First-principles data

crystal  space group  system  theory  calculated widest gap near the Fermi level [eV]  calculated gap between filled and empty levels [eV]  experiment
Li4PbSe2I2  P4/mmm  -  PBE  0.871  0.871  -
tetragonal HfO₂  -  Sn(Hf) defect, (001)-oriented, in-plane biaxial strain of +0.75%, 1 of 8 sites doped  HSE06  5.487  5.487  undoped HfO2 (amorphous): band gap = 5.7 eV (electron energy loss spectroscopy)